DFT results

| Compound | Space group | Method | Shear modulus (Hill average) [GPa] | Young's modulus (Hill average) [GPa] | Poisson's ratio (Hill average) | Longitudinal speed of sound in a polycrystal [km/s] | Transverse speed of sound in a polycrystal [km/s] | Elastic Debye temperature [K] |
|---|---|---|---|---|---|---|---|---|
| Sr2IrPtN2 | Pmmm | MACE-MPA-0 (machine-learned potential) | 36.30 | 94.99 | 0.308 | 3.900 | 2.053 | 256.2 |